DFT results

[HSE06] M'-LuTaO4: computed maximum gap around the Fermi energy = 5.737 eV, computed HOMO-LUMO gap = 5.737 eV
[HSE06] GeHfO3 [R3m]: computed maximum gap around the Fermi energy = 4.751 eV, computed HOMO-LUMO gap = 4.751 eV
[HSE06] SrPb2O2Cl2 [C2/m, No. 12], V_Pb×, cell size N_atoms = 28: computed maximum gap around the Fermi energy = 1.872 eV, computed HOMO-LUMO gap = 1.701 eV
[HSE06] MgPb4Se5 (magnesium lead selenide) [C2/m, No. 12], V_Se× (site 3 of 3), cell size N_atoms = 30: computed maximum gap around the Fermi energy = 0.433 eV, computed HOMO-LUMO gap = 0.430 eV